compound, space group, theory, V/N [A^3/atom]
Hf₂CSi, "Pmc2₁, #26", DFT (r2SCAN), 14.1
BaMg₄, "I4/mmm, #139", PET-OMat-S (machine-learned potential), 31.9